OFR2 gives CsTmO2 (space group R-3m, no. 166) an enthalpy of formation of -2.54 eV/atom.
SCAN predicts that tetragonal NbRu (remark: doubtful: it includes the strain energy of another functional's geometry) has an enthalpy of formation of -0.28 eV/atom.
GGA-PBEsol predicts that TiVB2 (space group C2/m) (4 + 4 superlattice) has an enthalpy of formation of -0.86 eV/atom.
GGA-PBEsol predicts that LaAgO2 (space group P2/c, no. 13) has an enthalpy of formation of -2.24 eV/atom.
r2SCAN-L gives HfZrNi2Au2Si4 (space group P-4m2, no. 115) (periodic 1/1 multilayer) (remark: doubtful: it includes the strain energy of another functional's geometry) an enthalpy of formation of -0.37 eV/atom.
SevenNet-l3i5 (machine-learned potential) gives cubic BaSnO3 an enthalpy of formation of -2.18 eV/atom.
rMS-RPBEl predicts that Co2Cu2NiAg (space group Amm2) (1 + 1 superlattice) (remark: doubtful: it includes the strain energy of another functional's geometry) has an enthalpy of formation of 0.24 eV/atom.
r²SCAN gives Sr2La2CoRh (space group C2/m, no. 12) (periodic 2/2 multilayer) an enthalpy of formation of -0.17 eV/atom.
HSE predicts that Ba2ZrPbO6 (space group C2/m, no. 12) has an enthalpy of formation of -2.62 eV/atom.
r²SCAN gives FePtNi2 (space group I-4m2) an enthalpy of formation of -0.21 eV/atom.
GGA-PBEsol gives Pd3Cd (space group P6_3/mmc, no. 194) an enthalpy of formation of -0.24 eV/atom.
HSE gives CoSn2 (space group I4/mcm, no. 140) (remark: doubtful: it includes the strain energy of another functional's geometry) an enthalpy of formation of 0.17 eV/atom.